First-principles data

Task: estimate the HSE06 result for a (010) film of RuMo2Nb3 (approx. thickness: 14 Å, orientation: {110} (parent cubic basis)).
Answer: WF 4.28 eV